According to r2SCAN on r2SCAN+rVV10 geometries, one N2 molecule in Y2Si2O7 glass (remark: not checked against measurements; a learned potential made the glass) has a median lowest-site insertion energy E_ins (5 cells, free-gas reference, negative = bound) of 0.61 eV. According to rev-vdW-DF2 on r2SCAN+rVV10 geometries, one CO2 molecule in borosilicate glass with a 4:15 molar ratio of boron to silicon (model composition Si30B8O72) (remark: not checked against measurements; the glass is a bond-switching model; in some cells a lower site may be missing) has a median lowest-site insertion energy E_ins (5 cells, free-gas reference, negative = bound) of -0.39 eV.